DFT results

[PET-OMat-S (machine-learned potential)] Ag5Al (space group P-3m1): energy of formation = 0.0 eV/atom
[MS-B86bl] CrCuAl2 (space group P4/mmm), neutral Al_{Cr}, supercell of 32 atoms: density of states within about 0.4 eV of the Fermi level = 0.467 states/eV per atom, spin polarisation near the Fermi level = 0.67 %, net spin moment of the cell = 15.56 μB, largest spin moment on one atom = 2.611 μB
[GGA-PBEsol] CdAt3 (space group C2), Br_{At} (site 1 of 4), 1 of 24 replaced: theoretical widest gap near the Fermi level = 1.303 eV, theoretical gap between filled and empty levels = 1.303 eV
[HSE] TlAsTe2 (space group R3m): theoretical band gap = 0.7 eV; vs measured: TlAsTe2 (amorphous): optical gap = 0.62 eV (300 K)
[GGA-PBEsol] Sc2C(11-20) slab (space group P-3m1), 8.2 Å thick film: density of states within about 0.2 eV of the Fermi level = 0.835 states/eV per atom
[r²SCAN] D019 Ti3In (space group P63/mmc), Mo substituting for Ti, 1 in 18: density of states within about 0.4 eV of the Fermi level = 1.108 states/eV per atom
[HSE12] TlHfSe2Cl(100) slab (space group P2_1/m), 8.2 Å thick film (remark: doubtful: it includes the strain energy of another functional's geometry): surface energy = 0.1 J/m2
[r2SCAN+rVV10] Ga-III: density of states within about 0.2 eV of the Fermi level = 0.336 states/eV per atom, mean Fermi velocity = 18.34 10⁵ m/s
[GGA-PBEsol] Cu2CoSiO5 (space group C2/m), Fe_{Co}, 1 of 4 replaced (remark: doubtful: the moment doesn't fit the electron count, so bands are partly filled on this k-mesh): density of states within about 0.4 eV of the Fermi level = 0.448 states/eV per atom, spin polarisation near the Fermi level = -37.03 %, net spin moment of the cell = 13.75 μB, largest spin moment on one atom = 3.603 μB
[GGA-PBEsol] ScHf2Ir9 (space group P4/mmm), neutral V_{Hf}, supercell of 24 atoms: density of states within about 0.4 eV of the Fermi level = 0.887 states/eV per atom
[PBEsol+DMFT] CrMnIrSi (space group F-43m), As_{Si}, 1 of 8 replaced: largest lasting moment of a d shell in the paramagnet = 3.373 μB, largest instantaneous moment of a d shell = 3.573 μB
[GGA-PBEsol] GaAlNAs (space group Pmn2_1): volume = 15 Å³/atom